When the reaction CHCHCCCHCHCC* + O* → CCHCCCHCHCC* + OH* on Rh(100) is calculated with RPBE//rev-vdW-DF2, the transition-state energy relative to the separately adsorbed reactants is 1.22 eV. When the reaction Ir(acac)(CO)2* + O* → Ir(CO)2* + CH3C(O)2CHC(CH3)O* on Ir(100) (acac: acetylacetonate) is calculated with RPBE//rev-vdW-DF2 (remark: only an estimate, as no saddle converged), the transition-state energy relative to the separately adsorbed reactants is 0.76 eV.